Simulation summary

1. Sc₃Te₂Se₂ (space group C2/m): DFT-r2SCAN γ (most stable face and termination) 0.32 J/m^2, work function Φ for the most stable facet and termination 3.90 eV
2. Ga4SnSb2Se (space group I-42m): DFT-r2SCAN crystal density 5.36 g/cc, E_hull (compound itself excluded from the hull) 44 meV atom⁻¹, cohesion energy 3.03 eV/atom
3. PtCo₂ (space group I4/mmm): DFT-r2SCAN largest atomic magnetic moment 2.06 μB, magnetisation μ0M 1.31 T, abs(P(EF)) 63 %, energy of the lowest non-ferromagnetic order relative to the ferromagnetic state 32 meV per magnetic atom
4. BeNb₄C₂ (space group C2/m): DFT-r2SCAN ΔEf -0.35 eV/atom
5. SnC₆P₂H₁₈Cl₄ (space group P2₁/c): DFT-r2SCAN calculated minimum direct energy gap 3.78 eV
6. HgMgS₂ (space group P4̄m2): DFT-r2SCAN ΔEf -0.92 eV/atom
7. C15 Co₂Sc: DFT-r2SCAN calculated electronic band gap 0.00 eV; vs observed: band gap 0 eV (MgCu2 type, a metal, no gap)
8. Sc₂₄FeSe₂₃S₂₄ (space group P1): DFT-r2SCAN ΔEf -1.69 eV/atom